Compound; Symmetry; System; Theory; Remark; Surface formation energy [J m⁻²]
AgS2; Pa-3; (001) surface, 9.2 Å film; PET-OMAD-S (machine-learned potential); -; 0.2
HgP2(100) surface; Pna21, no. 33; 9.8-Å-thick slab; HISS; doubtful: it includes the strain energy of another functional's geometry; 0.4
MgCdSSe(010) surface; Cm, no. 8; 8.3-Å-thick slab; r2SCAN; -; 0.4
Nb2Cu(100) surface; I4/mcm, no. 140; 12.5-Å-thick slab; PET-MAD-S 1.6 (machine-learned potential); -; 2.3
Ir8Rh(100) surface; I4/mmm, no. 139; 4.1-Å-thick slab; HSE06; doubtful: it includes the strain energy of another functional's geometry; 3.2
Hf2Zr7; P-62m; (10-10) surface, 14.9 Å film; HSE12s; doubtful: it includes the strain energy of another functional's geometry; 1.9
BaSr4O5; C2/m; (010) surface, 5.5 Å film; LDA; doubtful: it includes the strain energy of another functional's geometry; 1.6
CsZnAs(11-20) surface; P-6m2, no. 187; 4.2-Å-thick slab; PET-OMat-S (machine-learned potential); -; 0.2
Sc3Se2S(001) surface; Immm, no. 71; 5.7-Å-thick slab; r2SCAN; -; 0.8
RuIr3(111) surface; Pm-3m, no. 221; 4.4-Å-thick slab; HSE06; doubtful: it includes the strain energy of another functional's geometry; 2.8
BeCdSe2(110) surface; I-42d, no. 122; 8.0-Å-thick slab; LDA; doubtful: it includes the strain energy of another functional's geometry; 0.6
Cs2Zn2STe2; C2/m; (110) surface, 8.2 Å film; PET-OMat-S (machine-learned potential); -; 0.1
CaSn2Te3(10-10) surface; P-3m1, no. 164; 3.9-Å-thick slab; WC; doubtful: it includes the strain energy of another functional's geometry; 0.5
Co5Ge3; P63/mcm; (10-11) surface, 7.4 Å film; PBEsol; -; 1.9
Nb7Mo(100) surface; I4/mmm, no. 139; 9.2-Å-thick slab; MACE-MPA-0 (machine-learned potential); -; 2.1
Ru2Ni3Al5(100) surface; Cmmm, no. 65; 8.1-Å-thick slab; PBEsol; -; 2.2
Sr2PdAg(010) surface; P21/m, no. 11; 9.2-Å-thick slab; r2SCAN; -; 0.7
AlGa2N3(100) surface; Cmc21, no. 36; 4.7-Å-thick slab; PBEsol; -; 2.0
BaPd2Au(10-10) surface; R-3m, no. 166; 8.0-Å-thick slab; PBEsol; -; 1.2
Na2CuF4; P21/c; (010) surface, 13.8 Å film; LDA; doubtful: it includes the strain energy of another functional's geometry; 0.7
MgCd2O3(010) surface; Cc, no. 9; 10.4-Å-thick slab; r²SCAN+rVV10; -; 1.3
trirutile lithium hexafluorogermanate(100) surface; -; 9.2-Å-thick slab; r2SCAN; -; 1.0
CaZn2GaAl(100) surface; I-4m2, no. 119; 8.1-Å-thick slab; PBEsol; -; 1.1
Cs2KInCl6(110) surface; Fm-3m, no. 225; 7.7-Å-thick slab; PBEsol; -; 0.1
Pb5S3SeTe(100) surface; Imm2, no. 44; 4.3-Å-thick slab; MACE-MPA-0 (machine-learned potential); -; 0.2
PbCd3S4(010) surface; Cm, no. 8; 10.5-Å-thick slab; r2SCAN; -; 0.4
TiRu3Al2(110) surface; P4/mmm, no. 123; 8.5-Å-thick slab; HISS; doubtful: it includes the strain energy of another functional's geometry; 2.8
AuGaS2(11-20) surface; R-3m, no. 166; 7.2-Å-thick slab; SevenNet-0 (machine-learned potential); -; 0.1
ScAuIn(10-10) surface; P63/mmc, no. 194; 12.4-Å-thick slab; PET-MAD-S 1.6 (machine-learned potential); -; 1.4
Sc5CN4(110) surface; I4/m, no. 87; 10.1-Å-thick slab; HSE06; doubtful: it includes the strain energy of another functional's geometry; 2.0
KLi2SbSe4(100) surface; I-42m, no. 121; 7.0-Å-thick slab; LDA; doubtful: it includes the strain energy of another functional's geometry; 0.3
Y3NiGa3Sn2; P-62m; (10-10) surface, 6.2 Å film; r2SCAN; -; 0.9